First-principles data

According to Boltzmann equation in the hybrid HSE06, Y₂O₂(O₂) (C2/m) has a share of the lattice thermal conductivity that is tunnelling between modes at 300 K by the Boltzmann equation in HSE06 of 1.16 %, a ratio of the best direction's lattice thermal conductivity to the worst's at 300 K by the Boltzmann equation in HSE06 of 1.18, a lattice thermal conductivity in its worst direction at 300 K by the Boltzmann equation in HSE06 of 15.13 W/(m K), a mean width of the phonons, as a share of their frequency, at 300 K by the Boltzmann equation in HSE06 of 1.24 % and a mean lattice thermal conductivity in HSE06 at 300 K of 16.94 W/(m K).

At the hybrid DFT (HSE06) level, AgInSnS₄ (Imma) shows a calculated least direct gap of 1.58 eV and a calculated band gap with spin-orbit coupling of 1.45 eV.

At the r²SCAN+rVV10 level, pyrite-type MgTe₂ shows a lattice thermal conductivity in its best direction at 300 K by the Boltzmann equation in r2SCAN of 4.39 W/(m K).

According to time-dependent r²SCAN, ZnNiSi₂O₆ (C2/c) has a main peak of electron energy loss by TDDFT of 24.5 eV.

At the r²SCAN, with independent particles level, Au₃Cd (Pm3̄m) shows a film's extinction coefficient k at 193 nm of 1.33, a film's refractive index n at 193 nm of 1.54 and a thickness for an optical density of 3 at 193 nm of 81 nm.

According to Boltzmann equation in r²SCAN, with Sr's mass set to 207.2, SrGeTeO₆ (P312) (temperature: 300, mass of: Sr, mass: 207.2) has a share of the lattice thermal conductivity that is tunnelling between modes at 300 K by the Boltzmann equation in r2SCAN, with one element's mass changed of 2.32 %, a share of the heat-carrying phonons' scattering that is by four-phonon collisions at 300 K by the Boltzmann equation in r2SCAN, with one element's mass changed of 5.9 %, a free path beyond which half of the heat is carried at 300 K by the Boltzmann equation in r2SCAN, with one element's mass changed of 23.0 nm, a lattice thermal conductivity along a at 300 K by the Boltzmann equation in r2SCAN, with one element's mass changed of 10.44 W/(m K), a lattice thermal conductivity along b at 300 K by the Boltzmann equation in r2SCAN, with one element's mass changed of 10.44 W/(m K) and a lattice thermal conductivity along c at 300 K by the Boltzmann equation in r2SCAN, with one element's mass changed of 5.05 W/(m K).

At the DFT (r2SCAN) level, a (201)-oriented surface of Ta₃Si₂ (P4/mbm) shows a work function of 4.50 eV.

At the r²SCAN+rVV10 level, Ca3UO6 (R-3) shows a formation energy of -3.45 eV/atom. When Ca3UO6 (phase not stated) is measured, the formation enthalpy is -3305.4 kJ/mol (298.15 K, solution calorimetry).